Simulation summary

F/Pd(111) penetration TS, weakest-bound atom of a 10.1 atoms/nm² F adlayer (6 per supercell), between its preferred adsorption site and its preferred subsurface site in the top 2.15 Å, others still adsorbed | rev-vdW-DF2 (remark: rough, as the saddle is mainly a motion of other atoms; the saddle leads to a state with a displaced host atom) | F vib. freq. (fixed host, lower of 2 modes ⊥ to path) 160 cm⁻¹ | frozen-host vibration frequency of the fluorine atom for the harder of its two modes transverse to the path 255 cm⁻¹